Simulation summary

| formula | space group | system | theory | remark | energy difference ΔE with respect to the P3m1 arrangement having 22% dissimilar-atom pairs [meV/atom] |
|---|---|---|---|---|---|
| W2SSe2Te | P3m1 | P3m1 order with 17% unlike pairs | LDA | doubtful: it includes the strain energy of another functional's geometry | -2.116 |